crystal; case; functional; remark; band position with Morse anharmonic correction [cm^-1]
α-cristobalite SiO2(101) with 4.9 single silanols per nm²; band of the O-H stretch of weakly hydrogen-bonded OH bonded to Si (one mode per cell) at the reacting site after the step O-H* + GaMe3 → O-GaMe2* + CH4, 1.6 nm² cell; r2SCAN+rVV10; "such values missed their lab check in r2SCAN+rVV10; the product may have lower forms; rough for a hydrogen-bonded group"; 3430
β-Si3N4(0001) with surface densities of 6.0 nm⁻² for NH2 and 6.0 nm⁻² for NH; band of the N-H stretch of weakly hydrogen-bonded NH2 bonded to Si (one mode per cell) at the reacting site after the step N-HfCl3* + NH3 → N-HfCl2(NH2)* + HCl (earlier: HfCl4 binds at N-H and loses Cl as HCl), cell area 1.5 nm²; r2SCAN+rVV10; "such values missed their lab check in r2SCAN+rVV10; the product may have lower forms; rough for a hydrogen-bonded group"; 3180